Simulation summary

Q: What does r2SCAN+rVV10 give for the reaction Si-N + HBr → Si-Br + H-N of one molecule with one Si-N bond in amorphous-phase Hf2Si2O5N2 (at one 1.78 Å bond picked for a low product and as typical, with the attacked Si bonded to 3 O and 1 N, and the leaving N to 3 Si at angles of 116° and 120° to the bond, with the molecule beside it, before it reacts) (remark: a learned potential made the glass; other bonds change too)?
A: The attacked-Si Bader charge is 3.19 e, the Bader charge of the leaving nitrogen is -2.29 e, the q_Bader(Br of the molecule) is -0.21 e and the AIM charge on the hydrogen atom being transferred is 0.22 e.

Q: What does r2SCAN+rVV10 give for the reaction Si-N + HBr → Si-Br + H-N of one molecule with one Si-N bond in amorphous Si4O5N2 (at one 1.73 Å bond picked as typical, with the attacked Si bonded to 3 O and 1 N, and the leaving N to 3 Si at angles of 111° and 117° to the bond, with the molecule beside it, before it reacts) (remark: a learned potential made the glass)?
A: The attacked-Si Bader charge is 3.23 e, the Bader charge of the leaving nitrogen is -2.32 e, the q_Bader(Br of the molecule) is -0.20 e and the AIM charge on the hydrogen atom being transferred is 0.22 e.

Q: What does r2SCAN+rVV10 give for the reaction Si-H + H2 → Si-H + H2 of one molecule with one Si-H bond in amorphous silicon nitride with excess silicon and 13 at.% incorporated H (SiN:H, simulated as Si52N56H16) (at one 1.5 Å bond picked for a low transition state, with the attacked Si bonded to 1 H, 1 N and 2 Si, and the leaving H to 1 Si, at the transition state) (remark: the glass is a bond-switching model; a higher saddle may lie on the way)?
A: The attacked-Si Bader charge is 0.81 e, the Bader charge of the leaving hydrogen is -0.24 e, the net Bader charge on the reacting molecule's attacking H is -0.61 e and the AIM charge on the hydrogen atom being transferred is 0.14 e.

Task: estimate the r2SCAN+rVV10 result for the reaction Si-Si + HBr → Si-Br + H-Si of one molecule with one Si-Si bond in a-Si:H with 10 at.% H (H12Si108 model) (at one 2.29 Å bond picked as typical, with the attacked Si bonded to 1 H and 3 Si, and the leaving Si to 4 Si at angles of 103°, 113° and 123° to the bond, before the molecule comes) (remark: a learned potential made the glass).
Answer: attacked-Si Bader charge 0.36 e and Bader charge of the leaving silicon -0.02 e

Q: What does r2SCAN+rVV10 give for the reaction Si-H + HCl → Si-Cl + H2 of one molecule with one Si-H bond in hydrogenated amorphous silicon carbonitride (SiCN:H) with 21% H (modelled as Si46N32C26H28) (at one 1.49 Å bond picked as typical, with the attacked Si bonded to 1 H, 1 N and 2 C, and the leaving H to 1 Si, with the molecule beside it, before it reacts) (remark: the glass is a bond-switching model; other bonds change too)?
A: The attacked-Si Bader charge is 2.76 e, the Bader charge of the leaving hydrogen is -0.68 e, the q_Bader(Cl of the molecule) is -0.30 e and the AIM charge on the hydrogen atom being transferred is 0.28 e.